DFT results

* hydroxylated wurtzite ZnO(0001), with 5.6 bridging OH per nm², surface Zn atom (bonded to 4 O, and to F of the adsorbate; 1.1 Å below the adsorbate-free surface's top heavy atom) beside reacted ClF3 (split into ClF2 (on O and Zn) and F (on Zn)), coverage 0.92 per nm²: r²SCAN on r²SCAN+rVV10 geometries (remark: the slab has an unscreened polarization field; other products may be lower) ground-state QTAIM charge of Zn 1.35 e, final-state partial charge on Zn from Bader analysis, including the charge of the core hole 1.94 e